{"compound": "FePt3", "space_group": "P63/mmc", "system": "neutral H interstitial, 24-atom cell, Pt-rich", "method": "r2SCAN+rVV10", "remark": "doubtful: it includes the strain energy of another functional's geometry", "formation enthalpy [eV]": 0.53}
{"compound": "BeZnS2", "space_group": "I-42d", "system": "(110) surface, 7.2 Å film", "method": "HSE", "conduction band minimum below the vacuum level [eV]": 2.69}
{"compound": "TlCdInBr₆", "system": "(112̄0) thin film, about 10 Å thick, with Cl for the outermost Br", "method": "EV93", "theoretical bandgap [eV]": 3.24}
{"compound": "MnGaAl", "space_group": "P42/mmc", "system": "neutral Ga vacancy, 24-atom cell", "method": "GGA-PBEsol", "electronic density of states near the Fermi level (within about 0.4 eV) [states/eV per atom]": 0.678, "spin polarisation near the Fermi level [%]": -9.04, "net magnetic moment of the simulation cell (spin only) [Bohr magnetons]": 11.44, "largest on-site spin moment [Bohr magnetons]": 1.687}
{"compound": "Cd₃SnSe₄", "space_group": "#121", "system": "aluminum incorporated on the tin sublattice (AlSn), 1 in 4", "method": "PET-OMat-S (machine-learned potential)", "energy of substitution [eV]": -0.81}
{"compound": "YSc₂In₃N₆", "space_group": "#25", "system": "zinc incorporated on the indium sublattice (ZnIn) (site 1 of 3), 1 in 6", "method": "GGA-PBEsol", "energy of substitution [eV]": 1.11}
{"compound": "InSbO3", "space_group": "R3m", "system": "(11-20) surface, 5.9 Å film", "method": "HSE", "remark": "doubtful: the cells may differ in a second way, such as a distortion that only some of them made, so their differences needn't come from the stated change", "ionization potential (IP) [eV]": 7.36}
{"compound": "MgCu₂SnS₄", "space_group": "#121", "system": "silver incorporated on the copper sublattice (AgCu), 12.5% Ag", "method": "LDA", "theoretical HOMO-LUMO energy gap ΔEHL [eV]": 0.204}
{"compound": "Ti6CrGa5", "space_group": "Immm", "system": "(001) surface, 18.0 Å film", "method": "HSE", "work function Φ [eV]": 4.39}
{"compound": "triiron silicide", "space_group": "#123", "system": "neutral silicon vacancy defect (VSi), 32-atom cell, Fe-rich", "method": "r²SCAN", "remark": "doubtful: it includes the strain energy of another functional's geometry", "formation enthalpy [eV]": 1.71}
{"compound": "YbNi₄Cd", "space_group": "#216", "method": "r2SCAN-L", "remark": "doubtful", "spin polarisation near the Fermi level [%]": -19.90}
{"compound": "Mo3WSeS7", "space_group": "Cm", "method": "r2SCAN+D3(BJ)-ATM", "remark": "doubtful: it includes the strain energy of another functional's geometry", "mixing energy relative to Mo₃WS₈ and Mo₃WSe₈ in the Imm2 structure [meV/atom]": -0.206}
{"compound": "VZnGa₂", "system": "(100) thin film, about 9 Å thick, with Nb for the outermost V", "method": "r²SCAN", "electronic density of states near the Fermi level (within about 0.2 eV) [states/eV per atom]": 0.517, "spin polarisation near the Fermi level [%]": -24.67, "largest on-site spin moment [Bohr magnetons]": 1.732}
{"compound": "CuGa₅O₈", "space_group": "#216", "system": "sulfur incorporated on the oxygen sublattice (SO) (next to 4 Ga), 1 in 16", "method": "r²SCAN", "electronic density of states near the Fermi level (within about 0.4 eV) [states/eV per atom]": 0.224, "net magnetic moment of the simulation cell (spin only) [Bohr magnetons]": 0.060, "largest on-site spin moment [Bohr magnetons]": 0.057}
{"compound": "Ag₂CdSnS₃Se", "space_group": "#8", "method": "r²SCAN", "unit-cell edge length a [Å]": 8.258, "unit cell dimension b [Å]": 8.146, "lattice constant c [Å]": 7.295}
{"compound": "Ca₃Ni₂Ga₃", "space_group": "#12", "method": "HSE", "theoretical bandgap [eV]": 0.00}
{"compound": "AgInBi", "space_group": "#71", "system": "(001) face, 11.7 Å film", "method": "LDA", "remark": "doubtful", "electronic density of states near the Fermi level (within about 0.2 eV) [states/eV per atom]": 0.576}
{"compound": "Zn₅Se₃Te₂", "space_group": "#160", "system": "(112̄0) face, 6.2 Å film", "method": "GGA-PBEsol", "conduction band minimum below the vacuum level [eV]": 3.75}
{"compound": "MgScNi", "space_group": "Cmcm", "system": "(001) surface, 5.7 Å film", "method": "GGA-PBEsol", "electronic density of states near the Fermi level (within about 0.2 eV) [states/eV per atom]": 0.801}
{"compound": "Hf2ZrS4Te2", "space_group": "P3m1", "method": "HISS", "electronic density of states near the Fermi level (within about 0.4 eV) [states/eV per atom]": 0.112}
{"compound": "Mg₃RuRh₂Sn₃", "space_group": "#189", "system": "(101̄0) face, 6.5 Å film", "method": "r²SCAN", "mean nearest-neighbour distance [Å]": 2.662, "distance between the top and bottom atomic planes of the slab [Å]": 5.061, "closest atom–atom distance [Å]": 2.604}
{"compound": "ZrTa₂Ir₂Ga₂", "space_group": "#166", "system": "(101̄1) face, 11.1 Å film", "method": "OFR2", "electronic density of states near the Fermi level (within about 0.2 eV) [states/eV per atom]": 0.740}
{"compound": "AlPSiS", "system": "neutral silicon vacancy defect (VSi) in a sheet, 48-atom cell", "method": "GAM", "remark": "doubtful", "conduction band minimum below the vacuum level [eV]": 5.47}
{"compound": "TaTe2H", "space_group": "R3m", "system": "neutral H interstitial, 28-atom cell", "method": "r2SCAN+D3(BJ)", "maximum change in position of a host atom [Å]": 0.165}